Calculated properties

O(ads) on bare ZrN(100), atomic adsorption (coverage of 0.73 nm⁻²) was studied in RPBE (remark: the program warned about an electronic state; a bond of the surface opens), where its shortest O-Zr bond length between adsorbate and surface equals 1.80 Å.
Within r2SCAN+rVV10, adsorbed N2O on a bare monoclinic ZrO2 (-111) surface (adsorbed as the whole molecule, 0.75 per square nanometre) is found to have a shortest O-Zr bond length between adsorbate and surface of 2.54 Å, a largest change in nitrogen-oxygen bond length on adsorption of 0.011 Å and a maximum change in N–N bond length upon adsorption of -0.008 Å.